Simulation summary

[revPBE] NiPd (P4/mmm, #123), 3/3 SL: net magnetization = 0.44 μB per atom
[r²SCAN] SnPbCSi (Pm), 2 + 2 superlattice: volumetric mass density = 6.697 g/cm³, average distance from each atom to its closest neighbor = 2.369 Å, unit-cell edge length a = 5.724 Å, unit cell dimension b = 3.972 Å, c lattice constant = 7.983 Å, β (conventional cell) = 90.02 degrees
[PBEsol] VTaO4 (I-4m2, #119): net magnetization = 0.32 μB per atom
[PBE] Al3Ga3As2Sb4 (Pm), 1 + 1 superlattice: average distance d_avg from Ga to the 4 nearest atoms = 2.633 Å, average distance d_avg from Al to the 4 nearest atoms = 2.629 Å
[rev-vdW-DF2] GeBiSbSe4, freestanding sheet (remark: doubtful): ionisation energy = 5.14 eV
[PBE] CrFeCN (P3m1, #156), 2/2 SL: E_f = 0.07 eV atom⁻¹
[revPBE+D3(BJ)] InGaSSe, freestanding sheet, bilayer, 180° twist, Se above a hollow site: calculated band gap = 1.23 eV
[r²SCAN] FeCoNi (Pmm2, #25), 1/1 SL: calculated band gap = 0.00 eV